## ScNbSe4 [P2/c]
r²SCAN+rVV10 results
computed band gap: 0.00 eV

## La4CuO7 [C2/m]
HSE06 hybrid DFT results
largest atomic moment: 0.64 μB
magnetisation: 0.00 T

## Zn3MoO5 [P6_3/mmc]
r2SCAN meta-GGA results
volume: 13.0 Å³/atom

## KSiNH4F14 [P1]
r2SCAN meta-GGA results
volume: 12.5 Å³/atom

## CaMnO3 [Pnma]
r²SCAN+U results
shear modulus: 114 GPa
Young's modulus: 287 GPa

## Nb2V4CrMnSiB4 [P4/mcc]
r2SCAN meta-GGA results
volume: 11.0 Å³/atom

## Fe5AsN4 [P-3m1]
r²SCAN+rVV10 results
density: 5.75 g/cm³
energy above competing phases: 156 meV/atom
cohesive energy: 4.71 eV/atom
states at Fermi level: 0.34 per eV per atom

## PdSb2O6 [P-31m]
r2SCAN meta-GGA results
largest atomic moment: 1.37 μB
magnetisation: 0.00 T
lead of parallel spins over the best other order: -36 meV per magnetic atom